First-principles data

Compound, Case, Functional, Remark, Result
amorphous phase of SnO₂, "reaction Sn-O + H2O → Sn-OH + H-O of one molecule with one Sn-O bond, scission of a representative 2.22 Å bond, with 7 O around the attacked tin and 3 Sn around the leaving oxygen, whose other bonds lie 113° and 139° from it", PBE0-D3(BJ) on r2SCAN+rVV10 geometries, "barely checked against measurements; a learned potential made the glass; other bonds change too; probably about 0.2 eV too low, to judge by coupled cluster on molecules; the search is unsure in glasses with a metal; the attacked bond doesn't fully break", ΔE‡ relative to the molecule's lowest minimum beside the bond 1.36 eV
InP(110) (clean surface), "reaction AsH2C(CH3)3(g) → AsHC(CH3)3* + H* (dissociative adsorption; AsHC(CH3)3 goes to the In atom and H to the P atom) at two top atoms that face each other across a trough (bare In and bare P), calculated in a cell of 1.47 square nanometers", rev-vdW-DF2//r2SCAN+rVV10, r2SCAN+rVV10 missed its lab check on barriers, reaction barrier with respect to the adsorbed initial state 0.37 eV; transition-state energy relative to the separated reactants -0.49 eV; barrier ΔE‡ to the back reaction 0.26 eV
clean (110) face of GaSb, "reaction GeH4(g) → GeH3* + H* (dissociative adsorption; GeH3 goes to the Ga atom and H to the Sb atom) at two bonded surface atoms (bare Ga and bare Sb), cell cross-section 1.58 nm² parallel to the surface", ωB97M-V//r2SCAN+rVV10, r2SCAN+rVV10 missed its lab check on barriers, energy barrier measured from the adsorbed state 1.31 eV; transition-state energy relative to the separated reactants 0.93 eV; ΔE‡_rev 1.02 eV; overall energy barrier (largest rise from any state to a later one) 1.31 eV
InAs(110) clean surface, "reaction TiCl4 → TiCl3* + Cl* (dissociative adsorption), cell cross-section 1.57 nm² parallel to the surface", r2SCAN+rVV10, this method missed its lab check on barriers, energy barrier measured from the adsorbed state 0.24 eV; transition-state energy relative to the separated reactants -0.80 eV; ΔE‡_rev 0.29 eV; overall energy barrier (largest rise from any state to a later one) 0.24 eV
"β-Si₃N₄(0001) (NH₂: 6.0/nm², NH: 6.0/nm²)", "reaction N-GaEt2* + NH3 + NH3 → N-GaEt(NH2)* + C2H6 + NH3 (co-reactant's ligand exchange; following N-H* + GaEt3 → N-GaEt2* + C2H6; the grafted Ga is bonded to one N and one NH2 of the surface), calculated in a cell of 1.50 square nanometers", r2SCAN+rVV10, this method missed its lab check on barriers, reaction barrier with respect to the adsorbed initial state 1.74 eV; transition-state energy relative to the separated reactants 0.91 eV; reverse energy barrier from the product state before desorption 1.74 eV
"Ge(111), with one H on each top Ge atom", "etch step (*Ge)GeBr3 + HF(g) + H2O(g) → *GeH + GeBr3F(g) + H2O(g) (HF breaking the last Ge-Ge back bond, with H2O as the proton's relay), 1.25 nm² cell", r2SCAN+rVV10, this method missed its lab check on barriers; a lower path may exist, "activation energy Ea with respect to the adsorbed reactant state 2.51 eV; transition-state energy relative to the separated reactants 1.62 eV; backward activation energy Ea,b (adsorbed products as reference) 1.65 eV"
α-cristobalite SiO₂(101) with single silanols (one OH per surface Si) at 4.9 per nm², "reaction O-Co(C5H5)* + MeOH → O-Co(OMe)* + CpH (co-reactant's ligand exchange; following O-H* + CoCp2 → O-Co(C5H5)* + CpH; the grafted Co is bonded to one O and one OH of the surface), cell cross-section 1.63 nm² parallel to the surface", rev-vdW-DF2//r2SCAN+rVV10, r2SCAN+rVV10 missed its lab check on barriers; a spin crossing wasn't calculated; its electronic state is in doubt; the reference surface isn't in its lowest form; the reference surface relaxed to a lower form, "energy barrier measured from the adsorbed state 1.61 eV; overall activation energy, largest rise from any state to a later one, with desorption included 1.87 eV"
Si(100)-2×1 with the dangling bond of every dimer atom saturated by one H, "etch step (*Si)2(*SiH)SiH + Br(g) → (*Si)2(*SiH)Si• + HBr(g) (Br• taking H), computational cell spanning 1.18 nm² in the surface plane", r2SCAN+rVV10, this method missed its lab check on barriers; a barrierless path may exist; a lower path may exist; semilocal DFT tends to lower or remove radicals' barriers; the saddle may be that of another motion, activation energy barrier with the start of the path taken as zero 0.00 eV